DFT results

Compound	System	Theory	Remark	Result
near-interface O dangling bond bonded to two Al for a-Al2O3 on 1L-WSe2	in the amorphous Al2O3, 1.5 Å away from interface 1	HSE06+D3(BJ)	one site in one model	net spin moment (charge state -1) 0.00 μB; length of the O atom's shortest bond, to Al (charge state -1) 1.68 Å; intrinsic atomic orbital (IAO) charge of the O atom (charge state -1) -0.96 e
interstitial C near the interface of SiO2 on 4H-SiC(11-20)	0.9 Å into the amorphous SiO2 from interface 1, bonded to 1 C + 1 O at charge +2, bonded to 1 O at charge -2	HSE06	one site in one model; the defect moves or rebonds away from this site	net spin moment (charge state 0) 0.00 μB; length of the C atom's shortest bond, to O (charge state 0) 1.193 Å; intrinsic atomic orbital (IAO) charge of the C atom (charge state 0) 0.56 e
N substituting for O, with F added, near the a-Al2O3/a-InGaZnO4 interface	in the amorphous InGaZnO4, 2.5 Å away from interface 1	HSE06	one site in one model	net spin moment (charge state -1) 1 μB; largest Hirshfeld spin of one atom, on N (charge state -1) 0.67 μB
H-decorated N dangling bond at an Si–N–Si site close to the Si3N4-on-Si(001) interface	0.7 Å deep in Si, measured from interface 1	HSE06	one site in one model	net spin moment (charge state +2) 0.00 μB
a-HfO2/a-In3GaZn2O8 interface with a nearby oxygen vacancy	a-In3GaZn2O8 side, 3.9 Å from interface 2, site with 4 In nearest neighbors	HSE06	one site in one model	net spin moment (charge state +1) 1 μB; shortest distance across the vacancy, In-In (charge state +1) 3.31 Å; largest Hirshfeld spin of one atom, on In (charge state +1) 0.23 μB
nickel atom replacing selenium in a free-standing 1T-PtSe2 monolayer	-	HSE06	may be a broken-symmetry spin state; such sites, shapes and spins missed their lab check	net spin moment (charge 0) 0.0 μB
Sb adatom on free-standing monolayer 2H-MoS2	-	HSE06	such sites, shapes and spins missed their lab check	net spin moment (charge +1) 2 μB; distance from the Sb atom to its nearest neighbour, S (charge +1) 2.48 Å; height of the Sb atom above the sheet's outer atomic plane (charge +1) 2.44 Å; Bader charge of the Sb atom (charge +1) 0.66 e; net spin moment (charge 0) 3 μB; distance from the Sb atom to its nearest neighbour, S (charge 0) 3.93 Å
an O vacancy with added H near the interface of amorphous HfO2 on amorphous InGaZnO4	1.1 Å into the amorphous HfO2 from interface 1	HSE06	one site in one model; the passivant doesn't stay bonded at the defect; its depth differs with its charge	net spin moment (charge state +2) 1 μB; length of the H atom's shortest bond, to O (charge state +2) 0.964 Å; intrinsic atomic orbital (IAO) charge of the H atom (charge state +2) 0.39 e; largest Hirshfeld spin of one atom, on Hf (charge state +2) 0.31 μB